Calculated properties

ωB97X-D3(BJ) predicts that the protonolysis reaction RhCl(CO)2(g) + CH3CH2OH(g) → Rh(CH3CH2O)(CO)2(g) + HCl(g) has a H-Cl distance (new bond in the second product) of 1.28 Å and a H-Cl Mayer bond order (new bond in the second product) of 0.99.